Relaxed structures from a DFT study of Sn on Cd's site at the Te core of the 30° Shockley partial in CdTe (F-43m)

They can include metastable forms and reference structures, such as a clean host or a free molecule. Learned potentials proposed many of the starting structures, and made any amorphous part.

The defect in the dipole's cell (Cd287SnTe288, charge +1, net moment 1 μB), relaxed in r2SCAN:
576
Lattice="24.8616 -22.7179 1.0841 23.4425 22.7179 -1.3517 0 0 18.5481" pbc="T T T"
Cd 33.187 11.869 -0.659
Cd 17.092 11.751 -0.553
Te 17.124 14.612 -0.55
Te 27.894 7.084 -0.454
Cd 22.493 7.994 -0.45
Cd 30.549 8.058 -0.527
Te 22.479 10.837 -0.487
Te 30.527 10.885 -0.546
Cd 25.156 11.792 -0.486
Te 25.172 14.632 -0.458
Cd 19.817 15.547 -0.47
Cd 27.848 15.599 -0.499
Cd 27.966 4.253 -0.361
Te 19.878 18.398 -0.387
Te 27.887 18.435 -0.411
Cd 22.573 19.365 -0.366
Te 30.882 -0.514 -0.134
Cd 17.581 0.399 -0.073
Cd 25.535 0.465 -0.144
Cd 33.492 0.511 -0.132
Cd 31.11 -3.354 0.104
Cd 23.04 -3.318 0.051
Te 36.625 -4.217 0.201
Te 17.782 -8.05 0.347
Cd 36.604 -7.102 0.32
Cd 15.12 -3.34 0.329
Cd 12.43 -7.093 0.633
Cd 39.333 -3.39 0.609
Te 9.749 -8.03 0.744
Te 12.445 -4.275 0.748
Cd 7.12 -3.305 0.859
Te 39.596 -0.512 0.914
Te 47.585 -0.507 0.86
Cd 44.94 0.462 0.921
Te 7.208 -0.466 0.989
Cd 4.567 0.502 1.093
Te 4.861 3.33 1.328
Cd 7.57 4.268 1.346
Cd 39.955 4.374 1.327
Te 7.649 7.111 1.44
Te 39.932 7.176 1.412
Sn 13.156 0.187 1.605
Cd 37.237 0.755 1.57
Te 13.089 3.176 1.553
Te 37.254 3.509 1.64
Cd 10.364 7.977 1.562
Cd 34.541 8.126 1.632
Cd 13.072 11.779 1.639
Te 15.749 6.986 1.729
Te 34.537 10.937 1.65
Cd 15.825 4.119 1.794
Te 31.905 7.111 1.788
Cd 18.43 7.951 1.819
Te 18.438 10.809 1.772
Te 26.503 10.854 1.831
Cd 21.12 11.759 1.829
Cd 29.172 11.815 1.777
Te 21.151 14.609 1.849
Te 29.172 14.645 1.814
Te 21.273 3.292 1.933
Cd 31.941 4.291 1.87
Te 23.861 7.07 1.875
Cd 26.531 8.019 1.862
Cd 23.834 15.569 1.864
Te 23.889 18.412 1.948
Cd 26.57 19.392 1.918
Te 29.316 3.287 1.966
Cd 23.942 4.234 1.967
Te 26.882 -0.496 2.187
Te 34.874 -0.508 2.199
Cd 21.542 0.469 2.169
Cd 29.53 0.463 2.171
Te 18.902 -0.504 2.253
Cd 24.396 -18.449 2.443
Te 24.394 -4.263 2.376
Te 32.502 -4.273 2.437
Cd 19.05 -3.332 2.44
Cd 27.063 -3.33 2.368
Te 21.713 -19.428 2.517
Te 24.472 -15.614 2.529
Cd 27.157 -14.66 2.499
Te 27.18 -11.819 2.521
Cd 29.866 -10.888 2.536
Te 21.794 -8.036 2.541
Te 29.857 -8.04 2.49
Cd 24.466 -7.098 2.48
Cd 32.545 -7.134 2.546
Cd 35.191 -3.378 2.484
Cd 19.179 -14.625 2.626
Te 35.248 -11.877 2.62
Cd 21.83 -10.864 2.568
Te 16.41 -4.309 2.64
Te 19.153 -11.807 2.672
Te 37.949 -8.066 2.653
Cd 16.441 -7.126 2.676
Cd 40.645 -7.166 2.85
Cd 13.779 -10.865 2.855
Te 13.768 -8.05 2.929
Te 40.699 -4.299 2.926
Cd 43.413 -3.376 3.018
Cd 8.401 -7.111 3.074
Cd 11.082 -3.365 3.081
Te 8.403 -4.287 3.168
Te 43.594 -0.527 3.23
Cd 40.984 0.509 3.24
Cd 8.452 0.529 3.318
Te 3.257 -0.483 3.409
Cd 0.607 0.473 3.458
Te 11.033 -0.556 3.557
Te 41.184 3.312 3.63
Te 8.921 3.323 3.663
Cd 38.593 8.114 3.745
Cd 11.682 4.124 3.878
Te 11.704 6.995 3.881
Te 35.906 7.21 3.941
Cd 35.86 4.415 3.972
Cd 14.395 7.935 4.042
Te 14.407 10.807 3.968
Cd 33.182 11.858 3.98
Te 19.813 7.052 4.148
Cd 30.546 8.051 4.11
Te 30.522 10.877 4.091
Cd 17.091 11.75 4.085
Te 17.124 14.611 4.087
Cd 27.844 15.597 4.141
Te 17.213 3.252 4.157
Te 33.291 3.315 4.196
Cd 19.888 4.207 4.241
Te 27.89 7.079 4.182
Cd 22.492 7.993 4.189
Te 22.477 10.836 4.15
Cd 25.154 11.79 4.152
Te 25.168 14.629 4.179
Cd 19.816 15.546 4.168
Te 27.882 18.431 4.226
Te 14.828 -0.535 4.266
Te 25.309 3.29 4.297
Cd 27.962 4.249 4.276
Te 19.878 18.397 4.251
Cd 22.572 19.364 4.275
Te 22.88 -0.49 4.499
Te 30.882 -0.514 4.504
Cd 17.461 0.429 4.531
Cd 25.531 0.463 4.494
Cd 33.492 0.511 4.506
Cd 28.396 -18.443 4.738
Te 28.431 -4.269 4.697
Cd 31.109 -3.353 4.74
Cd 23.043 -3.32 4.692
Te 25.704 -19.411 4.757
Cd 20.428 -18.441 4.844
Te 28.487 -15.602 4.816
Cd 31.182 -14.672 4.85
Cd 25.838 -10.878 4.839
Te 25.815 -8.039 4.801
Cd 28.493 -7.112 4.802
Te 20.385 -4.269 4.769
Te 36.625 -4.22 4.838
Te 20.473 -15.613 4.937
Cd 23.154 -14.655 4.853
Te 23.159 -11.821 4.884
Te 31.216 -11.822 4.858
Cd 33.916 -10.924 4.938
Te 33.921 -8.056 4.873
Cd 20.447 -7.096 4.864
Cd 15.014 -3.292 4.926
Cd 17.81 -10.87 5
Te 17.783 -8.051 4.995
Cd 36.603 -7.105 4.956
Te 15.128 -11.792 5.164
Cd 39.334 -3.392 5.246
Cd 12.424 -7.119 5.269
Te 9.739 -8.043 5.383
Te 12.4 -4.308 5.38
Cd 7.116 -3.307 5.508
Te 47.584 -0.509 5.506
Te 39.597 -0.513 5.552
Cd 44.938 0.46 5.56
Te 7.196 -0.471 5.655
Cd 4.562 0.501 5.749
Cd 12.701 0.318 5.947
Te 4.871 3.329 5.965
Cd 7.592 4.25 6.003
Cd 39.955 4.374 5.965
Te 7.66 7.098 6.081
Te 39.932 7.176 6.051
Cd 37.239 0.755 6.208
Te 13.063 3.185 6.185
Cd 10.385 7.943 6.22
Te 37.255 3.509 6.278
Cd 34.541 8.126 6.269
Te 34.538 10.936 6.289
Cd 13.068 11.78 6.274
Te 15.748 6.982 6.372
Te 31.904 7.11 6.426
Te 18.438 10.81 6.409
Cd 29.174 11.819 6.415
Cd 15.775 4.104 6.452
Cd 31.94 4.29 6.507
Te 23.863 7.068 6.51
Cd 18.424 7.951 6.459
Cd 26.532 8.02 6.499
Te 26.505 10.854 6.468
Cd 21.12 11.759 6.467
Te 21.152 14.609 6.487
Te 29.178 14.649 6.45
Cd 23.835 15.569 6.503
Te 21.274 3.29 6.575
Te 29.315 3.287 6.602
Cd 23.941 4.231 6.606
Te 23.893 18.411 6.587
Cd 26.576 19.388 6.56
Te 18.843 -0.488 6.844
Te 26.88 -0.497 6.823
Te 34.876 -0.509 6.835
Cd 21.491 0.458 6.785
Cd 29.528 0.462 6.808
Te 24.394 -4.263 7.019
Cd 27.063 -3.33 7.007
Cd 24.393 -18.45 7.081
Cd 27.156 -14.66 7.137
Te 29.858 -8.04 7.125
Cd 24.465 -7.097 7.119
Te 32.503 -4.272 7.072
Cd 35.192 -3.378 7.12
Cd 18.996 -3.314 7.061
Te 21.711 -19.429 7.154
Te 24.471 -15.614 7.165
Te 27.18 -11.819 7.157
Cd 21.83 -10.863 7.207
Cd 29.865 -10.888 7.171
Te 21.793 -8.035 7.183
Cd 32.545 -7.132 7.178
Te 16.351 -4.267 7.241
Cd 19.179 -14.624 7.265
Te 35.253 -11.9 7.261
Te 19.153 -11.807 7.311
Te 37.948 -8.065 7.289
Cd 16.422 -7.079 7.299
Cd 13.778 -10.857 7.496
Cd 40.645 -7.165 7.487
Te 13.763 -8.045 7.575
Te 40.7 -4.298 7.563
Cd 8.405 -7.094 7.713
Cd 43.414 -3.376 7.657
Cd 11.078 -3.237 7.691
Te 8.424 -4.275 7.806
Te 43.595 -0.526 7.871
Cd 8.646 0.438 7.926
Cd 40.986 0.508 7.878
Te 3.257 -0.487 8.062
Te 11.235 -0.499 8.149
Cd 0.609 0.474 8.102
Te 8.934 3.285 8.309
Te 41.185 3.312 8.267
Cd 38.593 8.118 8.383
Cd 11.7 4.045 8.523
Te 11.715 6.95 8.54
Cd 35.86 4.417 8.609
Te 35.907 7.212 8.578
Te 14.406 10.814 8.604
Cd 33.183 11.864 8.616
Cd 14.385 7.944 8.673
Cd 30.546 8.054 8.747
Te 30.524 10.88 8.728
Cd 17.092 11.754 8.721
Te 17.126 14.615 8.724
Te 17.211 3.23 8.791
Te 33.291 3.316 8.833
Te 19.82 7.054 8.782
Te 27.891 7.08 8.819
Cd 22.497 7.996 8.824
Te 22.483 10.84 8.786
Cd 25.159 11.795 8.789
Te 25.177 14.635 8.816
Cd 19.818 15.549 8.806
Cd 27.854 15.605 8.777
Te 25.309 3.29 8.934
Cd 19.867 4.207 8.873
Cd 27.962 4.249 8.913
Te 19.882 18.4 8.889
Te 27.902 18.439 8.866
Cd 22.578 19.365 8.914
Te 14.864 -0.554 8.958
Te 22.859 -0.486 9.117
Te 30.884 -0.515 9.139
Cd 25.513 0.461 9.122
Cd 33.493 0.511 9.142
Cd 17.455 0.376 9.197
Te 28.433 -4.27 9.334
Cd 23.021 -3.316 9.322
Te 25.707 -19.41 9.393
Cd 28.4 -18.445 9.369
Te 25.818 -8.041 9.438
Cd 28.496 -7.113 9.439
Te 20.36 -4.256 9.386
Cd 31.111 -3.354 9.377
Cd 20.429 -18.443 9.482
Te 28.488 -15.603 9.451
Cd 23.156 -14.657 9.491
Cd 31.182 -14.669 9.478
Te 23.161 -11.823 9.52
Te 31.216 -11.82 9.491
Cd 25.84 -10.88 9.477
Te 33.92 -8.049 9.506
Cd 20.435 -7.083 9.496
Te 36.625 -4.218 9.475
Te 20.475 -15.616 9.573
Cd 17.805 -10.854 9.631
Cd 33.915 -10.914 9.561
Te 17.769 -8.035 9.615
Cd 36.604 -7.104 9.593
Cd 15.042 -3.253 9.607
Te 15.127 -11.788 9.803
Cd 12.417 -7.078 9.906
Cd 39.333 -3.391 9.882
Te 9.742 -8.038 10.019
Te 12.4 -4.277 9.992
Cd 7.137 -3.287 10.141
Te 39.594 -0.512 10.188
Te 47.59 -0.508 10.151
Cd 44.943 0.461 10.201
Te 7.253 -0.453 10.268
Cd 4.612 0.496 10.376
Te 4.873 3.33 10.599
Cd 7.589 4.257 10.608
Cd 39.955 4.375 10.602
Te 7.658 7.106 10.711
Te 39.932 7.176 10.687
Cd 37.237 0.756 10.844
Cd 10.373 7.979 10.82
Te 13.121 3.175 10.879
Te 37.254 3.51 10.915
Cd 34.541 8.129 10.906
Te 34.537 10.94 10.926
Cd 13.073 11.784 10.912
Te 15.768 7.031 11.005
Te 18.449 10.83 11.046
Cd 15.782 4.168 11.054
Cd 31.941 4.292 11.143
Te 23.867 7.075 11.149
Te 31.905 7.113 11.063
Cd 18.449 7.975 11.092
Cd 26.536 8.026 11.136
Te 26.511 10.861 11.106
Cd 21.132 11.772 11.103
Cd 29.18 11.828 11.051
Te 21.162 14.62 11.123
Te 29.187 14.659 11.088
Cd 23.845 15.577 11.139
Cd 13.548 0.302 11.244
Te 21.277 3.296 11.206
Te 29.316 3.288 11.239
Cd 23.943 4.237 11.241
Te 23.906 18.419 11.224
Cd 26.592 19.397 11.195
Te 26.878 -0.496 11.448
Cd 21.523 0.468 11.431
Cd 29.527 0.463 11.44
Te 18.883 -0.492 11.503
Te 34.874 -0.508 11.473
Te 24.39 -4.262 11.642
Cd 27.059 -3.329 11.638
Cd 24.398 -18.45 11.719
Te 32.503 -4.273 11.71
Cd 19.017 -3.316 11.712
Te 21.714 -19.428 11.792
Te 24.474 -15.615 11.803
Cd 27.16 -14.661 11.774
Te 27.183 -11.82 11.795
Cd 21.829 -10.863 11.839
Cd 29.868 -10.889 11.808
Te 21.791 -8.034 11.807
Te 29.859 -8.041 11.763
Cd 24.463 -7.096 11.75
Cd 32.547 -7.135 11.816
Cd 35.191 -3.378 11.757
Cd 19.179 -14.623 11.897
Te 35.25 -11.873 11.89
Te 19.152 -11.805 11.937
Te 37.95 -8.061 11.927
Cd 16.427 -7.102 11.944
Te 16.377 -4.289 11.888
Cd 13.775 -10.849 12.133
Cd 40.647 -7.163 12.124
Te 13.757 -8.035 12.207
Te 40.7 -4.296 12.2
Cd 8.414 -7.08 12.344
Cd 43.414 -3.375 12.292
Cd 11.125 -3.277 12.341
Te 8.447 -4.257 12.443
Te 43.591 -0.525 12.505
Cd 40.982 0.509 12.513
Cd 8.587 0.533 12.571
Te 3.292 -0.479 12.695
Te 11.201 -0.472 12.69
Cd 0.638 0.473 12.738
Te 8.946 3.345 12.935
Te 41.185 3.313 12.903
Cd 38.592 8.117 13.019
Cd 11.709 4.179 13.113
Cd 35.859 4.417 13.246
Te 11.706 7.042 13.162
Te 35.906 7.212 13.215
Te 14.413 10.825 13.245
Cd 14.402 7.955 13.314
Cd 33.186 11.873 13.253
Te 17.225 3.278 13.41
Te 19.826 7.067 13.422
Cd 30.549 8.06 13.384
Te 22.488 10.848 13.424
Te 30.527 10.887 13.365
Cd 17.097 11.76 13.36
Cd 25.165 11.802 13.426
Te 17.128 14.62 13.362
Cd 19.821 15.551 13.442
Cd 27.861 15.612 13.414
Te 33.29 3.316 13.469
Cd 19.897 4.223 13.512
Cd 27.966 4.255 13.55
Te 27.894 7.086 13.456
Cd 22.504 8.006 13.463
Te 25.184 14.641 13.454
Te 19.882 18.402 13.525
Te 27.916 18.448 13.503
Cd 22.577 19.366 13.545
Te 25.313 3.294 13.57
Te 14.928 -0.513 13.746
Te 22.89 -0.488 13.754
Te 30.88 -0.513 13.775
Cd 17.549 0.47 13.824
Cd 25.539 0.466 13.76
Cd 33.489 0.512 13.778
Te 25.713 -19.41 14.03
Cd 28.405 -18.447 14.004
Te 20.384 -4.27 14.024
Te 28.429 -4.268 13.967
Cd 31.108 -3.353 14.012
Cd 23.04 -3.318 13.959
Cd 20.429 -18.44 14.117
Te 28.492 -15.604 14.089
Cd 23.155 -14.654 14.125
Cd 31.188 -14.671 14.115
Te 31.218 -11.821 14.13
Cd 25.839 -10.877 14.111
Te 33.921 -8.051 14.145
Te 25.815 -8.038 14.072
Cd 20.447 -7.096 14.131
Cd 28.493 -7.111 14.073
Te 36.625 -4.217 14.112
Te 20.474 -15.612 14.208
Te 23.159 -11.82 14.155
Cd 33.916 -10.918 14.205
Te 17.784 -8.056 14.249
Cd 36.604 -7.103 14.23
Cd 15.041 -3.292 14.207
Cd 17.812 -10.874 14.266
Te 15.127 -11.788 14.437
Cd 12.424 -7.079 14.543
Cd 39.333 -3.39 14.519
Te 9.746 -8.026 14.656
Te 12.407 -4.264 14.662
Cd 7.153 -3.282 14.773
Te 39.594 -0.511 14.825
Te 47.586 -0.506 14.772
Cd 44.94 0.463 14.831
Te 7.3 -0.446 14.927
Cd 4.644 0.491 15.019
Cd 12.589 0.333 15.145
Te 4.877 3.328 15.237
Cd 7.586 4.26 15.248
Cd 39.955 4.374 15.238
Te 39.932 7.175 15.322
Te 13.046 3.19 15.444
Te 7.658 7.107 15.356
Cd 37.235 0.755 15.48
Cd 10.374 7.974 15.487
Cd 34.542 8.129 15.543
Te 37.254 3.51 15.551
Te 15.749 6.973 15.642
Te 34.538 10.94 15.561
Cd 13.071 11.787 15.551
Cd 15.766 4.088 15.695
Te 31.905 7.114 15.699
Cd 18.423 7.95 15.729
Te 18.44 10.81 15.683
Te 26.514 10.864 15.743
Cd 21.122 11.76 15.74
Cd 29.183 11.833 15.689
Te 29.194 14.665 15.726
Te 21.285 3.294 15.845
Cd 31.941 4.293 15.78
Te 23.87 7.077 15.787
Cd 26.539 8.029 15.774
Te 21.155 14.611 15.76
Cd 23.838 15.571 15.774
Cd 26.579 19.391 15.824
Te 29.317 3.289 15.876
Cd 23.951 4.24 15.879
Te 23.896 18.414 15.858
Te 18.921 -0.496 16.123
Te 26.882 -0.495 16.094
Te 34.872 -0.508 16.109
Cd 21.559 0.467 16.063
Cd 29.53 0.464 16.081
Te 24.395 -4.262 16.285
Te 32.501 -4.271 16.345
Cd 19.028 -3.325 16.333
Cd 27.064 -3.329 16.278
Te 21.714 -19.427 16.427
Cd 24.398 -18.449 16.353
Te 24.472 -15.613 16.438
Cd 27.157 -14.659 16.406
Te 27.18 -11.818 16.43
Cd 29.866 -10.887 16.443
Te 29.857 -8.039 16.398
Cd 24.466 -7.096 16.39
Cd 35.19 -3.377 16.394
Cd 19.18 -14.626 16.537
Te 35.25 -11.876 16.538
Cd 21.831 -10.865 16.478
Te 21.794 -8.036 16.45
Cd 32.544 -7.132 16.451
Te 16.392 -4.31 16.501
Te 19.154 -11.808 16.58
Te 37.949 -8.059 16.565
Cd 16.441 -7.123 16.571
Cd 13.777 -10.852 16.768
Te 13.764 -8.037 16.841
Cd 40.647 -7.162 16.761
Te 40.7 -4.295 16.837
Cd 43.414 -3.374 16.928
Cd 8.421 -7.071 16.984
Cd 11.129 -3.244 17.011
Te 8.458 -4.245 17.085
Te 43.593 -0.524 17.14
Cd 40.983 0.509 17.15
Te 3.267 -0.483 17.307
Cd 8.644 0.471 17.265
Cd 0.617 0.476 17.363
Te 11.278 -0.458 17.498
Te 41.185 3.312 17.54
Te 8.912 3.31 17.583
Cd 11.656 4.107 17.721
Cd 38.594 8.114 17.654
Te 11.709 6.983 17.813
Cd 35.859 4.416 17.883
Te 35.907 7.212 17.851
Cd 14.396 7.939 17.94
Te 14.407 10.809 17.879
Te 17.215 3.219 18.049
Te 15.033 -0.65 18.072
Te 33.291 3.316 18.106
Cd 19.878 4.205 18.142
Te 19.814 7.05 18.056
Te 25.314 3.292 18.209
Te 22.884 -0.487 18.408
Cd 28.401 -18.445 18.638
Te 28.432 -4.269 18.607
Te 25.708 -19.409 18.666
Te 28.485 -15.603 18.724
Cd 31.176 -14.665 18.75
Cd 25.84 -10.878 18.75
Te 25.817 -8.039 18.711
Cd 28.495 -7.112 18.712
Te 20.381 -4.266 18.662
Cd 20.429 -18.441 18.755
Te 20.474 -15.614 18.847
Cd 23.155 -14.656 18.763
Te 23.16 -11.822 18.794
Te 31.214 -11.816 18.767
Cd 33.911 -10.908 18.843
Te 33.918 -8.044 18.782
Cd 20.447 -7.093 18.771
Cd 17.812 -10.87 18.907
Te 15.129 -11.792 19.071
